When NbS2 (space group R-3m) is calculated with GGA-PBEsol, the density of states within about 0.2 eV of the Fermi level is 0.561 states/eV per atom and the mean Fermi velocity is 4.606 10⁵ m/s.
We ran LDA (VWN) on the (110) surface of HfNbCN (space group P4/mmm) (11.2 Å film) and found that its density of states within about 0.2 eV of the Fermi level is 0.417 states/eV per atom.
When a (110) slab of body-centered cubic Ta (13.9 Å film) is calculated with WC, the density of states within about 0.2 eV of the Fermi level is 1.272 states/eV per atom.
When the (11-20) surface of HfZrN2 (space group P-6m2) (7.9 Å film) is calculated with vdW-DF-cx, the density of states within about 0.2 eV of the Fermi level is 0.526 states/eV per atom.
When a (100) slab of ZrGa2-type TiAl2 (5.9 Å film) is calculated with r²SCAN, the density of states within about 0.2 eV of the Fermi level is 0.577 states/eV per atom.
We ran GGA-PBE on the (11-20) surface of V2CSi (space group R-3m) (4.3 Å film) and found that its density of states within about 0.2 eV of the Fermi level is 0.561 states/eV per atom.
When the (010) surface of FeCoB2 (space group Pmc21) (7.9 Å film) is calculated with GGA-PBEsol, the density of states within about 0.2 eV of the Fermi level is 0.778 states/eV per atom, the spin polarisation near the Fermi level is -48.48 % and the largest spin moment on one atom is 2.443 μB.
We ran RPBE on a (110) slab of TiTaSi4 (space group F222) (8.3 Å film) and found that its density of states within about 0.2 eV of the Fermi level is 0.536 states/eV per atom.
When the (111) surface of YB6 (space group Pm-3m) (9.5 Å film) is calculated with GGA-PBE, the density of states within about 0.2 eV of the Fermi level is 0.079 states/eV per atom.
When a (100) slab of Cu3Sn (space group Pmmn) (4.3 Å film) is calculated with GGA-PBEsol, the density of states within about 0.2 eV of the Fermi level is 0.498 states/eV per atom.
We ran r²SCAN on a (001) slab of C54 TiGe2 (space group Fddd) (6.6 Å film) and found that its density of states within about 0.2 eV of the Fermi level is 0.998 states/eV per atom.
When CoNiGeSi (space group P21) is calculated with r2SCAN+rVV10, the density of states within about 0.2 eV of the Fermi level is 0.442 states/eV per atom.
When a (111) thin film of Ni3Fe (about 8 Å thick, with Pt for the outermost Ni) is calculated with AM05, the density of states within about 0.2 eV of the Fermi level is 0.811 states/eV per atom and the largest spin moment on one atom is 2.950 μB.
We ran GGA-PBE on a (100) slab of TaWMo (space group Fmm2) (6.4 Å film) and found that its density of states within about 0.2 eV of the Fermi level is 1.323 states/eV per atom.
When a (10-10) slab of LaY (space group P63/mmc) (9.6 Å film) is calculated with GGA-PBE, the density of states within about 0.2 eV of the Fermi level is 1.996 states/eV per atom.
When alpha-SnO is calculated with vdW-DF-C09, the density of states within about 0.2 eV of the Fermi level is 0.033 states/eV per atom.
When a 2D form of As (space group Cmce) (5 layers) is calculated with LDA, the density of states within about 0.2 eV of the Fermi level is 0.031 states/eV per atom.
We ran r²SCAN on a (110) slab of MgCu (space group P4mm) (4.4 Å film) (remark: doubtful) and found that its density of states within about 0.2 eV of the Fermi level is 0.416 states/eV per atom.
When a (100) slab of ordered Ga0.25Al0.75 (space group P21/m) (6.6 Å film) is calculated with PBEsol+D3(BJ), the density of states within about 0.2 eV of the Fermi level is 0.415 states/eV per atom.
We ran WC on a (001) slab of B1 VC (10.3 Å film) and found that its density of states within about 0.2 eV of the Fermi level is 0.575 states/eV per atom.
We ran GGA-PBE on a (100) slab of Rh3Co2Al5 (space group C2/m) (6.0 Å film) and found that its density of states within about 0.2 eV of the Fermi level is 0.611 states/eV per atom.
We ran GGA-PBEsol on the (111) surface of NiSi2 (space group Fm-3m) (18.9 Å film) and found that its density of states within about 0.2 eV of the Fermi level is 0.321 states/eV per atom.
We ran GGA-PBEsol on NiCu (space group C2/m) and found that its density of states within about 0.2 eV of the Fermi level is 1.047 states/eV per atom, its mean Fermi velocity is 2.425 10⁵ m/s and its largest spin moment on one atom is 0.268 μB.
We ran PW91+SOC on a (001) slab of W2Mo (space group Fmmm) (13.5 Å film) and found that its density of states within about 0.2 eV of the Fermi level is 0.643 states/eV per atom.
We ran optB88-vdW on a (001) slab of RuO2 (space group P42/mnm) (7.7 Å film) and found that its density of states within about 0.2 eV of the Fermi level is 0.524 states/eV per atom.
When a (001) slab of HfTa2Si6 (space group C222) (19.9 Å film) is calculated with WC, the density of states within about 0.2 eV of the Fermi level is 0.386 states/eV per atom.
When a (11-20) slab of AuPdSn2 (space group P-3m1) (6.3 Å film) is calculated with GGA-PBE, the density of states within about 0.2 eV of the Fermi level is 0.458 states/eV per atom.
When a (0001) thin film of TaGe2 (about 9 Å thick) is calculated with WC, the density of states within about 0.2 eV of the Fermi level is 0.795 states/eV per atom.
When RhCo4 (space group I4/m) is calculated with r²SCAN, the density of states within about 0.2 eV of the Fermi level is 0.832 states/eV per atom, the spin polarisation near the Fermi level is -65.46 % and the largest spin moment on one atom is 1.942 μB.
We ran LDA on a (100) slab of Fe2ZrSi2 (space group I4/mmm) (7.6 Å film) (remark: doubtful) and found that its density of states within about 0.2 eV of the Fermi level is 0.956 states/eV per atom.
We ran r²SCAN on a (100) slab of Ni2Cu5 (space group C2/m) (8.2 Å film) and found that its density of states within about 0.2 eV of the Fermi level is 0.628 states/eV per atom.
We ran GGA-PBE on a (11-20) slab of ordered W0.25Mo0.75N (space group P-6m2) (5.7 Å film) and found that its density of states within about 0.2 eV of the Fermi level is 0.566 states/eV per atom.